Simulation summary

At the r²SCAN+rVV10 level, Hg4Te3S [R3m] shows a total solar absorptance of an opaque surface of 66 %, a luminous transmittance T_lum for a 10 nm thin film of 39 %, a width of the hyperbolic region of 0.00 eV and a mean ε2 over 800–2500 nm (interband only, no Drude term) of 4.4.
At the r2SCAN meta-GGA level, VNaSe2 [R-3m, No. 166] shows a total solar absorptance of an opaque surface of 74 %, a luminous transmittance T_lum for a 10 nm thin film of 59 % and a mean ε2 over 800–2500 nm (interband only, no Drude term) of 3.5.
At the r²SCAN+U level, V2LiF6 [P42/mnm, No. 136] shows a total solar absorptance of an opaque surface of 93 %, a luminous transmittance T_lum for a 10 nm thin film of 100 %, a width of the hyperbolic region of 0.10 eV and a mean ε2 over 800–2500 nm (interband only, no Drude term) of 0.68.
According to r²SCAN+rVV10, Sn4TeSe3 [Pm] has a total solar absorptance of an opaque surface of 40 %, a luminous transmittance T_lum for a 10 nm thin film of 10 %, a width of the hyperbolic region of 0.00 eV and a mean ε2 over 800–2500 nm (interband only, no Drude term) of 21.
At the r2SCAN meta-GGA level, GaY4CSb [Cmcm, No. 63] shows a total solar absorptance of an opaque surface of 54 %, a luminous transmittance T_lum for a 10 nm thin film of 36 %, a width of the hyperbolic region of 0.00 eV and a mean ε2 over 800–2500 nm (interband only, no Drude term) of 22.
At the r2SCAN meta-GGA level, CrMnCoSi [F-43m] shows a total solar absorptance of an opaque surface of 46 %, a luminous transmittance T_lum for a 10 nm thin film of 16 % and a mean ε2 over 800–2500 nm (interband only, no Drude term) of 28.
At the r²SCAN+rVV10 level, MoTa2Te6 [C2/m, No. 12] shows a total solar absorptance of an opaque surface of 61 %, a luminous transmittance T_lum for a 10 nm thin film of 33 %, a width of the hyperbolic region of 0.00 eV and a mean ε2 over 800–2500 nm (interband only, no Drude term) of 12.
According to r²SCAN+rVV10, ZrInCuTe2Se [Cmcm, No. 63] has a total solar absorptance of an opaque surface of 55 %, a luminous transmittance T_lum for a 10 nm thin film of 25 %, a width of the hyperbolic region of 0.00 eV and a mean ε2 over 800–2500 nm (interband only, no Drude term) of 11.
According to r²SCAN+rVV10, BiZn2K2As [P-6m2, No. 187] has a total solar absorptance of an opaque surface of 69 %, a luminous transmittance T_lum for a 10 nm thin film of 43 %, a width of the hyperbolic region of 0.00 eV and a mean ε2 over 800–2500 nm (interband only, no Drude term) of 3.7.
According to r2SCAN meta-GGA, Cr3Ta3C [Fd-3m, No. 227] has a total solar absorptance of an opaque surface of 39 %, a luminous transmittance T_lum for a 10 nm thin film of 13 % and a mean ε2 over 800–2500 nm (interband only, no Drude term) of 58.
According to r2SCAN meta-GGA, SrFe2As2 [I4/mmm] has a total solar absorptance of an opaque surface of 55 %, a luminous transmittance T_lum for a 10 nm thin film of 28 % and a mean ε2 over 800–2500 nm (interband only, no Drude term) of 9.7.
At the r2SCAN meta-GGA level, La4Ge3 [I-43d, No. 220] shows a total solar absorptance of an opaque surface of 52 %, a luminous transmittance T_lum for a 10 nm thin film of 28 % and a mean ε2 over 800–2500 nm (interband only, no Drude term) of 25.
According to r²SCAN+rVV10, BaEuCu2Sb2 [P-3m1] has a total solar absorptance of an opaque surface of 59 %, a luminous transmittance T_lum for a 10 nm thin film of 22 %, a width of the hyperbolic region of 0.00 eV and a mean ε2 over 800–2500 nm (interband only, no Drude term) of 4.5.
According to r²SCAN+rVV10, Ag3SbSe4 [I-42m, No. 121] has a total solar absorptance of an opaque surface of 71 %, a luminous transmittance T_lum for a 10 nm thin film of 64 %, a width of the hyperbolic region of 0.00 eV and a mean ε2 over 800–2500 nm (interband only, no Drude term) of 7.4.
According to r2SCAN meta-GGA, D022 VAl3 [I4/mmm] has a total solar absorptance of an opaque surface of 47 %, a luminous transmittance T_lum for a 10 nm thin film of 13 %, a width of the hyperbolic region of 0.00 eV and a mean ε2 over 800–2500 nm (interband only, no Drude term) of 17.
At the r2SCAN meta-GGA level, Cu3AsSeS3 [Cm, No. 8] shows a total solar absorptance of an opaque surface of 66 %, a luminous transmittance T_lum for a 10 nm thin film of 49 %, a width of the hyperbolic region of 0.00 eV and a mean ε2 over 800–2500 nm (interband only, no Drude term) of 12.
According to r²SCAN+rVV10, Sb8S3 [R-3m, No. 166] has a total solar absorptance of an opaque surface of 45 %, a luminous transmittance T_lum for a 10 nm thin film of 12 %, a width of the hyperbolic region of 0.00 eV and a mean ε2 over 800–2500 nm (interband only, no Drude term) of 21.
At the r²SCAN+rVV10 level, YTe2 [C2/m] shows a total solar absorptance of an opaque surface of 64 %, a luminous transmittance T_lum for a 10 nm thin film of 39 %, a width of the hyperbolic region of 0.00 eV and a mean ε2 over 800–2500 nm (interband only, no Drude term) of 5.4.
According to r²SCAN+rVV10, CuGaTiTe3 [P21/m] has a total solar absorptance of an opaque surface of 53 %, a luminous transmittance T_lum for a 10 nm thin film of 25 %, a width of the hyperbolic region of 0.00 eV and a mean ε2 over 800–2500 nm (interband only, no Drude term) of 15.
According to r2SCAN meta-GGA, BaCrS2 [P4/nmm] has a total solar absorptance of an opaque surface of 76 %, a luminous transmittance T_lum for a 10 nm thin film of 79 %, a width of the hyperbolic region of 0.00 eV and a mean ε2 over 800–2500 nm (interband only, no Drude term) of 5.7.
At the r²SCAN+rVV10 level, Bi3Ir [Im-3, No. 204] shows a total solar absorptance of an opaque surface of 42 %, a luminous transmittance T_lum for a 10 nm thin film of 14 % and a mean ε2 over 800–2500 nm (interband only, no Drude term) of 23.
According to r2SCAN meta-GGA, SnTiRu2 [P4/mmm, No. 123] has a total solar absorptance of an opaque surface of 46 %, a luminous transmittance T_lum for a 10 nm thin film of 15 %, a width of the hyperbolic region of 0.00 eV and a mean ε2 over 800–2500 nm (interband only, no Drude term) of 24.
According to r²SCAN+rVV10, Ti2TeS3 [Pm] has a total solar absorptance of an opaque surface of 59 %, a luminous transmittance T_lum for a 10 nm thin film of 42 %, a width of the hyperbolic region of 0.00 eV and a mean ε2 over 800–2500 nm (interband only, no Drude term) of 14.
At the r2SCAN meta-GGA level, Ta3S2 [Aem2, No. 39] shows a total solar absorptance of an opaque surface of 51 %, a luminous transmittance T_lum for a 10 nm thin film of 22 %, a width of the hyperbolic region of 0.00 eV and a mean ε2 over 800–2500 nm (interband only, no Drude term) of 15.
According to r²SCAN+rVV10, Cu2ZrTe3 [C2/m] has a total solar absorptance of an opaque surface of 61 %, a luminous transmittance T_lum for a 10 nm thin film of 33 %, a width of the hyperbolic region of 0.00 eV and a mean ε2 over 800–2500 nm (interband only, no Drude term) of 5.9.
At the r2SCAN meta-GGA level, NbInNiSe3 [P21/m, No. 11] shows a total solar absorptance of an opaque surface of 60 %, a luminous transmittance T_lum for a 10 nm thin film of 29 %, a width of the hyperbolic region of 0.00 eV and a mean ε2 over 800–2500 nm (interband only, no Drude term) of 8.7.
According to r2SCAN meta-GGA, Sn3Ca7N2 [Cmmm, No. 65] has a total solar absorptance of an opaque surface of 62 %, a luminous transmittance T_lum for a 10 nm thin film of 34 %, a width of the hyperbolic region of 0.00 eV and a mean ε2 over 800–2500 nm (interband only, no Drude term) of 8.1.
According to r2SCAN meta-GGA, Be3LaP3 [Pnma, No. 62] has a total solar absorptance of an opaque surface of 64 %, a luminous transmittance T_lum for a 10 nm thin film of 44 %, a width of the hyperbolic region of 0.00 eV and a mean ε2 over 800–2500 nm (interband only, no Drude term) of 2.4.
At the r2SCAN meta-GGA level, Ba3Al2Ge4 [C2/m] shows a total solar absorptance of an opaque surface of 52 %, a luminous transmittance T_lum for a 10 nm thin film of 22 %, a width of the hyperbolic region of 0.00 eV and a mean ε2 over 800–2500 nm (interband only, no Drude term) of 12.
At the r2SCAN meta-GGA level, Ta2MgN3 [P63/mcm, No. 193] shows a total solar absorptance of an opaque surface of 58 %, a luminous transmittance T_lum for a 10 nm thin film of 27 %, a width of the hyperbolic region of 0.00 eV and a mean ε2 over 800–2500 nm (interband only, no Drude term) of 4.9.
According to r²SCAN+rVV10, ZrCuRbTe2S [Cmcm, No. 63] has a total solar absorptance of an opaque surface of 67 %, a luminous transmittance T_lum for a 10 nm thin film of 35 %, a width of the hyperbolic region of 0.00 eV and a mean ε2 over 800–2500 nm (interband only, no Drude term) of 4.9.
At the r²SCAN+rVV10 level, ordered Rb0.5K0.5AuTe [P-3m1, No. 164] shows a total solar absorptance of an opaque surface of 74 %, a luminous transmittance T_lum for a 10 nm thin film of 66 %, a width of the hyperbolic region of 0.00 eV and a mean ε2 over 800–2500 nm (interband only, no Drude term) of 6.8.